r²SCAN+rVV10 predicts that C7H6BNO3 [P21/c, no. 14] has a formation energy per atom of -0.41 eV/atom.